Computed values

| Formula | Symmetry | Method | Magnetic moment per atom [μB/atom] |
|---|---|---|---|
| CsWO3(IO3) | Pna2_1 | DFT (r2SCAN) | 0.00 |
| YNiSi2 | Cmcm | DFT (r2SCAN) | 0.00 |
| cesium hexabromopalladate(IV) (Cs2PdBr6) | P-3m1 | rev-vdW-DF2 | 0.00 |
| Sc3BCF | P-3m1 | DFT (r2SCAN) | 0.00 |